[PBEsol] orthorhombic Fe2PbRh4Sn (space group Cmmm): net moment = 0.95 μB per atom